Computed values

Q: What does DFT (r2SCAN) give for Sr6SnO8 (Fm-3m)?
A: The total magnetic moment per atom is 0.0 μB per atom.